{"compound": "wet-etch step in which aqueous HF2⁻ breaks the Si-O bond of the SiGe cluster model SiH2(GeH3)-OH", "system": "3 further explicit waters, etchant at 1 mol/L, associative path", "method": "B3LYP-D4/C-PCM", "remark": "this method missed its lab check; rough, as its top isn't a saddle", "Gibbs free energy increase at 25 °C between the two points that define the ωB97M-V barrier [kJ/mol]": 53.6}